{"formula": "Y5InAl2", "sg": "Fmmm", "case": "neutral antisite aluminum on the yttrium sublattice (4-fold site), 32-atom supercell, referenced to the pure elements", "xc": "vdW-DF3-opt1", "remark": "doubtful: it includes the strain energy of another functional's geometry", "formation energy E_f [eV]": 0.00}
{"formula": "C2BiO3", "sg": "C2/m", "case": "neutral oxygen vacancy defect (1-fold site), 36-atom supercell, referenced to the pure elements", "xc": "PBEsol+D3(BJ)", "remark": "doubtful: it includes the strain energy of another functional's geometry", "formation energy E_f [eV]": 3.90}
{"formula": "TaNbCo2Cu2", "sg": "Cm", "case": "neutral copper vacancy defect (next to 1 Co and 5 Cu), 36-atom supercell, referenced to the pure elements", "xc": "r²SCAN", "formation energy E_f [eV]": 1.42}
{"formula": "Zr4NbC5", "sg": "R-3m", "case": "neutral zirconium vacancy defect (site 1 of 2), 30-atom supercell, referenced to the pure elements", "xc": "r²SCAN", "formation energy E_f [eV]": 8.31}
{"formula": "SrHf3As4", "sg": "P63/mmc", "case": "neutral arsenic vacancy defect (next to 3 Hf and 3 Sr), 48-atom supercell, referenced to the pure elements", "xc": "BEEF-vdW", "remark": "doubtful: it includes the strain energy of another functional's geometry", "formation energy E_f [eV]": 2.91}
{"formula": "Zn3GaO4", "sg": "I-42m", "case": "neutral antisite gallium on the zinc sublattice (site 2 of 2), 32-atom supercell, referenced to the pure elements", "xc": "r2SCAN+D4", "formation energy E_f [eV]": 1.40}
{"formula": "RhPt", "sg": "I41/amd", "case": "neutral platinum vacancy defect, Pt-rich environment, 32 atoms per supercell", "xc": "rev-vdW-DF2", "remark": "doubtful: it includes the strain energy of another functional's geometry", "formation energy E_f [eV]": 1.52}
{"formula": "MgPtPdAg", "sg": "Pmmm", "case": "neutral platinum vacancy defect, 32-atom supercell, referenced to the pure elements", "xc": "r2SCAN-L", "remark": "doubtful: it includes the strain energy of another functional's geometry", "formation energy E_f [eV]": 1.33}
{"formula": "WMo3Ge5Si3", "sg": "P4mm", "case": "neutral antisite germanium on the silicon sublattice (next to 1 Ge, 1 Mo, 4 Si and 4 W), 48-atom supercell, referenced to the pure elements", "xc": "r2SCAN+SOC", "remark": "doubtful: it includes the strain energy of another functional's geometry", "formation energy E_f [eV]": 0.69}
{"formula": "Hf4O", "sg": "Pm-3m", "case": "neutral O interstitial, 40-atom cell, Hf-rich", "xc": "GGA-PBEsol", "formation energy E_f [eV]": 0.45}
{"formula": "Ti4ZnN2", "sg": "Cmcm", "case": "neutral titanium vacancy defect (4-fold site), 42-atom supercell, referenced to the pure elements", "xc": "r²SCAN", "formation energy E_f [eV]": 4.80}
{"formula": "LaPd3S4", "sg": "Pm-3n", "case": "neutral lanthanum vacancy defect, 32-atom supercell, referenced to the pure elements", "xc": "SevenNet-l3i5 (machine-learned potential)", "formation energy E_f [eV]": 6.50}